Computed values

[DFT (PBEsol)] TiIrO4 (space group Cmmm), neutral Ir vacancy, 24-atom cell, from the pure elements: formation energy = 3.4 eV